Calculated properties

| Formula | Space group | System | Method | Remark | Result |
|---|---|---|---|---|---|
| α-cristobalite SiO2(101) with 4.9 single silanols per nm² | - | reaction Zr-O-H* + InMe3 → Zr-O-InMe2* + CH4 (next cycle's ligand exchange; following O-H* + ZrCl4 → O-ZrCl3* + HCl and then O-ZrCl3* + H2O → O-ZrCl2(OH)* + HCl and then O-ZrCl2(OH)* + H2O → O-ZrCl(OH)2* + HCl and then O-ZrCl(OH)2* + H2O → O-Zr(OH)3* + HCl; the grafted Zr is bonded to one O and one OH of the surface), 1.63 nm² cell | r2SCAN+rVV10 | not checked against measurements | ΔE_ads of the pre-reaction complex (negative when bound) -0.94 eV |
| a single Fe adatom at a B step (with a triangular microfacet) of Ru(0001) | - | - | transition-state theory on r2SCAN+rVV10 with PBEsol's prefactor | this method missed its lab check on barriers; the program warned about an electronic state; the slab's magnetism may be an artefact | edge-diffusion jump rate per path along the base of the step at 25 °C 570 s⁻¹; edge-diffusion jump rate per path along the base of the step at 100 °C 49000 s⁻¹; edge-diffusion jump rate per path along the base of the step at 250 °C 8e+06 s⁻¹; edge-diffusion jump rate per path along the base of the step at 400 °C 1.3e+08 s⁻¹ |
| an O vacancy near the interface of amorphous Al2O3 on bixbyite In2O3(001) | - | 2.5 Å into the bixbyite In2O3 from interface 2, at a site bonded to 4 In | hybrid DFT (HSE06) | one site in one model; one charge is only metastable; this method missed its lab check | vertical level above valence band of bixbyite In2O3 (charge +1 to 0) 3.27 eV; relaxation energy after the vertical transition from charge +1 to 0 0.47 eV; vertical level above valence band of bixbyite In2O3 (charge 0 to +1) 1.93 eV; relaxation energy after the vertical transition from charge 0 to +1 0.87 eV; mass-weighted displacement ΔQ between charge states +1 and 0 4.3 amu^½ Å |
| a Si dangling bond (backed by three Si) with P in place of the Si near the interface of SiO2 on Si0.75Ge0.25(001) strained to Si | - | 0.8 Å into the Si0.75Ge0.25 from interface 2 | DFT (r2SCAN) | one site in one model; not checked against measurements | passivation reaction energy (negative if exothermic) exchanging atoms with black P and Si (Fermi level at mid-gap of Si0.75Ge0.25) -1.27 eV |
| GaSb | F-43m | substitutional Mg on the Ga site at the Sb-core 90° Shockley partial, Burgers vector 1/6⟨112⟩, line along ⟨110⟩, glide plane (111), core structure: glide set, with the double-period reconstruction, one defect per 17.3 Å of line | DFT (r2SCAN) | - | shortest interatomic distance from Mg in the bulk crystal (charge state -1) 2.74 angstrom; Löwdin charge of Mg in the bulk, charge state -1 1.35 e |
| oxalic acid cleavage of the Hf-O bond in Hf(OH)₃-OHf(OH)₃, a cluster model of HfO₂, in aqueous solution | - | 3 added explicit waters, c(etchant) = 1 mol/L, via initial addition of the new group to the metal | ωB97M-V/C-PCM//B3LYP-D4 | this method missed its lab check; includes the metal's uptake of water; the metal may hold too few waters; forms with a further bridge, which can be much lower, were left out | Gibbs free energy of the first intermediate (bond intact, new non-water ligand on the metal) relative to the separated reactants at 25 °C -189.4 kJ/mol; free energy of the second transition state (formation of the Hf–O bond) relative to the isolated reactants at 25 °C -156.7 kJ/mol; G(INT2) − G(separated reactants) at 25 °C (bond intact, new non-aqua ligand on the metal) -219.9 kJ/mol; ΔG‡ for Hf-O bond cleavage via TS3 measured from the separated reactants at 25 °C -165.4 kJ/mol; relative Gibbs energy of the post-reaction complex (25 °C, separated reactants as zero) -207.0 kJ/mol |
| H at a subsurface interstitial site of FM Ni(100) | - | H: 1.8 at./nm², strongest-binding site ≤ 2.15 Å deep | BEEF-vdW on rescaled rev-vdW-DF2 geometries | the same calculation in rev-vdW-DF2 missed its lab check on pure metals | incorporation energy of H with μ_H = ½ E(H₂) (gas-phase molecule, negative if exothermic) 0.38 eV; energy relative to adsorbed H 0.66 eV |
| adsorbate-free Ir(111) | - | band of the Ir-H stretch of IrH bonded to 9 Ir and Si (one mode per cell) at the reacting site after the step SiH2Cl* → SiH2* + Cl* (earlier: SiH2Cl2 dissociates at its bond to Cl), supercell cross-section 1.0 nm² | DFT-PBEsol | such values missed their lab check in r2SCAN+rVV10; one H had left the Si atom beforehand, which the equation doesn't show; the product may have lower forms | harmonic wavenumber 2126 cm^-1 |
| polar orthorhombic (Pca21) HfO₂ with Lu on 6.25% of the cation sites and compensating vacancies on 1.56% of the O sites | - | biaxially strained (+2%) (111) film, one Hf₃₀Lu₂O₆₃ special quasi-random supercell, monodomain state, direction 1 the long axis and direction 3 the polar axis, with P measured from fluorite | DFT (LDA) | not checked against measurements | 33 component of the piezoelectric stress tensor e -1.15 C/m²; 31 component of the piezoelectric stress tensor e -1.57 C/m²; 32 component of the piezoelectric stress tensor e -1.38 C/m²; 15 component of the piezoelectric stress tensor e -0.20 C/m²; 24 component of the piezoelectric stress tensor e 0.75 C/m² |
| gaseous LaEt2(NH2)⁻ | - | doublet, anion of: amidodiethyllanthanum | ωB97X-D3(BJ) | - | ZPE correction 3.993 eV |
| InAs | F-43m | under a constant hydrostatic pressure of 8 GPa, in tension along [111], other stresses relaxed, stress and strain counted from the hydrostatic state | RPBE | - | true stress σ at a tensile strain of 1% 0.92 GPa; true stress σ at a tensile strain of 2.5% 2.31 GPa; true stress σ at a tensile strain of 5% 4.68 GPa; true stress σ at a tensile strain of 7.5% 7.06 GPa; true stress σ at a tensile strain of 10% 9.32 GPa; true stress σ at a tensile strain of 12.5% 11.4 GPa |
| BN | F-43m | struck B lattice atom, T = 0 K, N = 184 atoms, CN = 4 (N), PKA direction [0.34 0.92 -1], 49° off the PKA→N bond vector, impact parameter b = 0.6 Å to B 2.5 Å ahead | r2SCAN molecular dynamics | - | highest kinetic energy reached by any atom except the primary knock-on atom after a recoil of 67.5 eV 17.6 eV; highest kinetic energy reached by any atom except the primary knock-on atom after a recoil of 74 eV 22.5 eV |
| CO adsorbed on the (10-11) facet of Ni₂Al₃ with Al as the terminating layer | - | - | detailed balance with unit sticking on rev-vdW-DF2 | this method missed its lab check on binding energies | log10 of the rate constant for desorption in s⁻¹ at 200 °C 2.3; log10 of the rate constant for desorption in s⁻¹ at 300 °C 4.8; log10 of the rate constant for desorption in s⁻¹ at 400 °C 6.6 |
| InAlP₂ | P-4m2 | indium-site tantalum (Ta_In), optimal growth conditions for doping, Ta at -1.85 eV and In at -0.55 eV on a chemical-potential scale where the pure elements are 0 | r2SCAN with HSE06 band edges | not checked against measurements | E_form at the VBM (q = +2) 1.22 eV; E_form at the VBM (q = +1) 1.76 eV; E_form at the VBM (q = 0) 2.96 eV; E_form at the VBM (q = -1) 5.26 eV; formation energy for E_F in the middle of the band gap 2.89 eV |
| a-Ga-Zn-O (cation ratio Ga:Zn = 1:1) | - | O atom (bonded to 1 Ga and 2 Zn; 2.87 Å from the defect) at an O vacancy holding one H (charge -1; as H on metal; the missing O was bonded to 1 Ga and 3 Zn; nearest metals Ga at 1.8 Å, Zn at 2.6 Å, Zn at 2.6 Å, Zn at 2.7 Å and Ga at 2.8 Å) | DFT (r2SCAN) | not checked against measurements; a learned potential made the glass; metals trap two of the electrons; includes a lasting rearrangement of the glass; without the cell's charged background, about 0.2 eV higher per unit of positive charge; with the core hole its sign may differ | initial-state O 1s core-level shift (CLS) from the mean O binding energy in the defect-free film -0.53 eV; O 1s BE shift (initial state only, same atom, defective minus pristine) -0.04 eV |
| low-density amorphous InGaZnO₄ (5.24 g/cm³) | - | Zn atom (bonded to 4 O and 1 H; to 4 O without the defect; 1.94 Å from the defect) at an O vacancy with one H 3.1 Å away (charge -1; as H on metal; the missing O was bonded to 1 In, 2 Ga and 1 Zn; the metals nearest to the vacant site are Zn at 1.6 Å, In at 2.0 Å, Ga at 2.3 Å, In at 3.2 Å and Ga at 3.4 Å) | DFT (r2SCAN) | not checked against measurements; a learned potential made the glass; it may ionize in a larger cell; metals trap two of the electrons, and in HSE06 such forms are almost never as stable as charge +1; without the cell's charged background, about 0.2 eV higher per unit of positive charge; with the core hole its sign may differ | initial-state Zn 1s core-level shift (CLS) from the mean Zn binding energy in the defect-free film -0.10 eV; Zn 1s BE shift (initial state only, same atom, defective minus pristine) -0.37 eV |
| NbB₂ | P6/mmm | boron-site bismuth (Bi_B) | PBEsol on r2SCAN geometries | not checked against measurements | Bi impurity formation energy, referenced to bulk Bi and bulk B 12.05 eV |
| the aqueous cleavage of the Zn-O bond of Zn(OH)(H2O)2-OZn(OH)(H2O)2 (a cluster model of an oxide of In, Ga, Zn or Sn, such as IGZO or ITO) by two HF | - | 3 further explicit waters, etchant at 1 mol/L, its parts already together, a path on which the metal first binds the new group | LC-ωPBE-D3(BJ)/SMD//B3LYP-D4 | this method missed its lab check; the metal has fewer neighbors than in many solids, so may react far more easily than its film; the metal may hold too few waters; ωB97M-V's barriers on metals are below measured ones; forms with a further bridge, which can be much lower, were left out | Gibbs free energy barrier at 25 °C (largest rise from the reactants or any preceding minimum) 43.9 kJ/mol; log10 of the pseudo-first-order Eyring rate constant per bond in s⁻¹ at 25 °C and 1 mol/L preassociated etchant 5.1 |
| the aqueous cleavage of the Ge-Ge bond of Ge(OGeH3)(GeH3)2-GeH3 (a cluster model of germanium under its native oxide) by F⁻ | - | 3 further explicit waters, etchant at 1 mol/L, direct path with no adduct | LC-ωPBE-D3(BJ)/SMD//B3LYP-D4 | this method missed its lab check | relative Gibbs energy of the pre-reactive complex (25 °C, separated reactants as zero) 31.1 kJ/mol; Gibbs energy with respect to the infinitely separated reactants of the intermediate with the bond cleaved and a new group attached to the centre at 25 °C 133.7 kJ/mol; ΔG(separated reactants → TS2) for Ge–O bond formation with transfer of H at 25 °C 152.3 kJ/mol; relative Gibbs energy of the post-reaction complex (25 °C, separated reactants as zero) 56.4 kJ/mol |
| a-In-Ga-O (cation ratio In:Ga = 2:1) | - | In atom (bonded to 6 O; 3.77 Å from the defect) at an O vacancy (charge 0; the missing O was bonded to 2 In and 1 Ga; nearest metals Ga at 1.6 Å, In at 2.0 Å, In at 2.6 Å, In at 3.1 Å and In at 3.4 Å) | DFT (r2SCAN) | not checked against measurements; a learned potential made the glass; with the core hole its sign may differ | initial-state In 1s core-level shift (CLS) from the mean In binding energy in the defect-free film -0.14 eV; In 1s BE shift (initial state only, same atom, defective minus pristine) 0.02 eV |
| antipolar orthorhombic (Pbca) HfO2 with Al on 6.25% of the cation sites and Nb on 6.25% of the cation sites | - | clamped to the polar phase's (001) plane at -2% biaxial strain, in its own lowest orientation, one quasi-random Hf28Al2Nb2O64 cell | DFT (r2SCAN) | not checked against measurements | shortest lattice parameter of the pseudocubic cell 4.891 angstrom; intermediate-length cell edge in the pseudocubic setting 5.152 angstrom; max(a_pc, b_pc, c_pc) 5.200 angstrom |
| unpassivated surface of amorphous Al₂O₃ | - | etch step CH2F2(g) → CH2F (on 1 Al and 1 O) + F (on 1 Al) (CH2F2 breaking its C-F bond), supercell cross-section 1.11 nm² | HSE06-D3(BJ)//r2SCAN+rVV10 | not checked against measurements; one patch of a glass that a learned potential made | intrinsic activation barrier (referenced to the adsorbed reactants) 1.28 eV; energy of the transition state with respect to the infinitely separated reactants 0.60 eV; E_a (reverse) 3.24 eV |
| Al | Fm-3m | argon hopping between interstitial positions, Ar_Al at rest (Al ejected), p(Ar) = 1 bar, infinite dilution, compound formation suppressed | r2SCAN+rVV10 + harmonic transition-state theory on rescaled r2SCAN geometries and vibrations | not checked against measurements; the small cell strains the interstitial, raising its energy; the small cell strains the saddle, raising its energy; reaching this path from the most stable site may cost more | log₁₀[Φ/(atoms m⁻¹ s⁻¹)] at 100 °C -105.3; log₁₀[Φ/(atoms m⁻¹ s⁻¹)] at 400 °C -51.1; log₁₀[Φ/(atoms m⁻¹ s⁻¹)] at 800 °C -25.9 |
| a single Pd adatom on bare RuAl(110) | - | - | r2SCAN+rVV10 | this method missed its lab check on metal adatoms; the slab's magnetism may be an artefact | adsorption energy relative to the free atom (negative = bound) -4.305 eV |